Calculated properties

* cubic dizirconium carbide: r2SCAN net magnetic moment μ 0.00 μB per atom
* WMoTeSe3 (space group Pmn21): r2SCAN+rVV10 B_0 47 GPa
* YTa3S6 (space group P6322): r2SCAN+rVV10 modulus of rigidity (G) 63 GPa, Young's modulus 155 GPa
* BiGeTe3 (space group R-3), temperature: 900, bands: hse06, doping: 20: Boltzmann transport with scattering in proportion to the density of states (r2SCAN's bands fitted to HSE06's, with spin-orbit coupling) thermopower at 900 K for electron doping of 10²⁰ cm⁻³ in the DOS scattering model -6 uV/K, thermoelectric power for 10²⁰ holes/cm³ at 900 K in the DOS scattering model 155 uV/K
* ScAlCO (space group P-3m1): r2SCAN+rVV10 modulus of rigidity (G) 127 GPa, Young's modulus 310 GPa
* NaLaSn2(P2S6)2 (space group P1): SCAN mass density 3.24 g/cm3
* CaSiTeO6 (space group P-6c2): r2SCAN mass density 4.52 g/cm3, formation energy ΔE_cp relative to the most competing phases 18 meV per atom, atomisation energy per atom 5.19 eV per atom
* calcite-type gallium borate: r2SCAN clamped-ion permittivity ε_∞ computed with the r2SCAN functional 3.46
* AlNb3O6 (space group P6322): HSE06 net magnetic moment μ 0.00 μB per atom
* LiZnInP2 (space group P-4m2): HSE06 calculated smallest direct band-gap energy E_g,dir 1.73 eV, mass density 4.20 g/cm3, formation energy ΔE_cp relative to the most competing phases 24 meV per atom
* AgGeTaO5 (space group C2/c): TASK calculated band-gap energy 3.23 eV
* ZnBeS2 (space group Pna21), (010)-oriented surface: r2SCAN surface formation energy 0.55 J m⁻²
* CuAuSiTe3 (space group Cc): HSE06 calculated band-gap energy 0.52 eV
* SrPtAl4Si2 (space group P4/mmm), spin-orbit: if heavy: the Boltzmann equation for a metal (on r2SCAN's electron-phonon coupling, with PBEsol's spin-orbit correction) ρ_ph(300 K) from r2SCAN with any SOC correction 30.75 micro-ohm cm, ρ_el-ph (T = 300 K, lowest-resistivity direction) 26.71 micro-ohm cm, electrical resistivity anisotropy ratio (max/min) 1.65, electron MFP at room temperature (r²SCAN, incl. SOC correction if any) 12.2 nm, Drude relaxation time at room temperature (r2SCAN, with any spin-orbit correction) 16.3 fs, ρ(300 K) for 8 nm × 8 nm wire (r2SCAN, SOC-corrected where applicable) 63.4 micro-ohm cm
* TaW5O18(NO2) (space group Cm): r2SCAN+U net magnetic moment μ 0.00 μB per atom
* BaCo(SO4)2 (space group C2/m): r2SCAN+U largest atomic magnetic moment 2.63 μ_B, magnetisation μ_0M 0.00 T, energy gain of the FM state over the most stable alternative spin configuration -2 meV per magnetic atom
* FeSn2SbO8 (space group P2): Boltzmann equation in the hybrid HSE06 coherence fraction κ_C/κ_L at room temperature (HSE06, BTE) 1.44 %, avg. phonon linewidth/frequency (300 K, BTE, HSE06) 0.92 %
* LiScS2 (space group R-3m): Meep, on r2SCAN with the gap of HSE06 wire-grid polarizer extinction ratio at 248 nm 17.2 dB, TM transmittance of the wire-grid polarizer at 248 nm 57 %
* Ca2UO5 (dicalcium uranate) (space group P21/c): PBEsol B_0 97 GPa
* Hf3O (space group R-3c), (11-26)-oriented surface: r2SCAN surface formation energy 2.24 J m⁻²
* α-aluminum oxide: HSE06 calculated smallest direct band-gap energy E_g,dir 8.16 eV, mass density 4.00 g/cm3, formation energy ΔE_cp relative to the most competing phases -342 meV per atom [observed: band gap = 9.0 eV (α (corundum), approximate value), density = 4 g/cm³ (hexagonal)]
* Y2AgSi3 (space group P-6m2), spin-orbit: if heavy: r2SCAN logarithmic average phonon frequency ω_log in r2SCAN, including any spin-orbit correction 20.0 meV, clean-limit London penetration depth (r2SCAN, with any spin-orbit correction) 51 nm, ξ_0 (clean limit, r2SCAN + any SOC correction) 275 nm, r2SCAN pairing gap variation over the Fermi surface, with spin-orbit correction if any 61 %, λ × mean-squared phonon energy from r2SCAN (SOC correction included, if any) 361 meV²
* LiY6Al3Se14 (space group P3), (02-21)-oriented surface: r2SCAN+rVV10 surface formation energy 0.72 J m⁻²
* MgSb2I2 (space group R-3m): HSE06 with spin-orbit coupling where it matters, at 300 K density of states effective mass for electrons m_de with the HSE06 hybrid functional 2.46 m0